DFT results

formula, symmetry, system, theory, result
Zr3GeP, Cmcm, -, GGA-PBEsol, DOS within ~0.2 eV of EF 0.650 states/eV per atom; polycrystalline shear modulus in the Voigt-Reuss-Hill approximation 44.23 GPa; modulus of elasticity (Hill average) 118.2 GPa; νH 0.337; polycrystalline longitudinal sound velocity 5.275 km/s; transverse wave speed cT in a polycrystalline solid 2.618 km/s
ordered Sr0.5Ca1.5RhAgN, Fmmm, -, TPSS, DOS within ~0.2 eV of EF 0.410 states/eV per atom
Pt2Al, P63/mmc, -, HSE, DOS within ~0.2 eV of EF 0.206 states/eV per atom
L12 AuCu3, -, [001]–[110] shear strain: +3.6%, MS2, DOS within ~0.2 eV of EF 0.277 states/eV per atom; average Fermi velocity 8.595 10⁵ m/s; E_strain 4.301 meV/atom; shearing stress (τ) 3.128 GPa
CrNi6As, P4/mmm, same cell size and shape as CrNi6Sb, GGA-PBEsol, DOS within ~0.2 eV of EF 1.183 states/eV per atom; degree of spin polarisation around EF 43.39 %; largest local spin magnetic moment μ_spin 2.090 μB
NpRu2Ge2, I4/mmm, -, r²SCAN+SOC, DOS within ~0.2 eV of EF 0.685 states/eV per atom; largest local spin magnetic moment μ_spin 3.583 μB; largest magnitude of the atomic orbital moment μL 2.606 μB
Ir7Ni2, P-31m, same cell size and shape as Co7Ni2, GGA-PBEsol, DOS within ~0.2 eV of EF 0.796 states/eV per atom; polycrystalline shear modulus in the Voigt-Reuss-Hill approximation 423.9 GPa; modulus of elasticity (Hill average) 1120 GPa; single-crystal elastic constant C11 1770 GPa; single-crystal elastic constant C12 794.4 GPa; single-crystal elastic constant C13 628.1 GPa
Pb2TeSe, P4/mmm, on the lattice of Ba2TeSe, WC, DOS within ~0.2 eV of EF 0.565 states/eV per atom; average Fermi velocity 3.388 10⁵ m/s